Computed values

According to r²SCAN, tetragonal ZrPd14In [P4/mmm] has a quadrupole coupling size (In) of 15.9 MHz and a highest NQR line (In) of 2.66 MHz.
At the r²SCAN level, SrPd2Ga5 [Immm] shows an electrons per atom (filled shells, Pd 4d) of 9.3, a band centre from the Fermi level (filled shells, Pd 4d) of -3.85 eV, an electrons per atom (filled shells, Ga 4s) of 1.1, a band centre from the Fermi level (filled shells, Ga 4s) of -6.34 eV, an electrons per atom (filled shells, Ga 4p) of 2.1 and a band centre from the Fermi level (filled shells, Ga 4p) of -3.42 eV.
According to r²SCAN, rhombohedral AgCo3Pd2Se8 [R3m] has a mean Bader charge (Ag) of 0.32 e, a mean Bader charge (Co) of 0.57 e, a mean Bader charge (Pd) of 0.20 e and a mean Bader charge (Se) of -0.31 e.
According to r²SCAN, tetragonal MgPtAl5 [P4/mmm] has a plasma frequency of 6.24 eV, a rms Fermi velocity of 9.21 ×10⁵ m/s, a resistivity times mean free path of 12.3 ×10⁻¹⁶ Ω m², a lowest plasma frequency of 5.87 eV, a highest plasma frequency of 6.42 eV and a resistivity times mean free path along best axis of 11.6 ×10⁻¹⁶ Ω m².
At the r²SCAN level, tetragonal W3Cr4 [I4/mmm] shows a magnetic moment of 0.0 μB/atom.
According to r²SCAN, cubic EuPtGe [P213] has an electrons per atom (filled shells, Eu 5d) of 1.5, a band centre from the Fermi level (filled shells, Eu 5d) of -2.95 eV, an electrons per atom (filled shells, Eu 4f) of 6.8, a band centre from the Fermi level (filled shells, Eu 4f) of -0.27 eV, an electrons per atom (filled shells, Pt 5d) of 9.0 and a band centre from the Fermi level (filled shells, Pt 5d) of -3.69 eV.
According to r²SCAN, Sr3Al2SbO9 [P-3m1] has a mean Bader basin volume (Sr) of 15.0 Å³, a mean Bader basin volume (Al) of 3.2 Å³, a mean Bader basin volume (Sb) of 8.2 Å³ and a mean Bader basin volume (O) of 12.6 Å³.
At the r²SCAN+rVV10 level, trigonal SnSiSe3 [P-31m] shows a field gradient Vzz (Sn) of 0.25 ×10²¹ V/m², a field gradient's asymmetry (Sn) of 0.00, a field gradient Vzz (Si) of -2.96 ×10²¹ V/m², a field gradient's asymmetry (Si) of 0.00, a field gradient Vzz (Se) of 17.5 ×10²¹ V/m² and a field gradient's asymmetry (Se) of 0.63.